Task: estimate the rev-vdW-DF2 result for surface-bound Rh(C2H4)(acac) on Rh(100) (acac: acetylacetonate).
Answer: shortest adsorbate-surface Rh-Rh bond length 2.52 angstrom, shortest interfacial C–Rh bond, adsorbate C to surface Rh 2.17 angstrom, shortest interfacial O–Rh bond, adsorbate O to surface Rh 2.01 angstrom, longest Rh-C bond length in the adsorbate 2.15 angstrom, longest carbon-carbon bond length in the adsorbate 1.52 angstrom and adsorbate Rh–O bond length 2.22 angstrom